## Lu$_{2}$Co$_{3}$B$_{6}$ [Cmmm]
r2SCAN results
maximum local magnetic moment: 1.20 μB
saturation magnetic polarisation J$_{s}$: 0.00 T
spin polarization ratio at the Fermi energy (absolute value): 0.00 %
E(lowest non-FM order) − E(FM): -49 meV per magnetic atom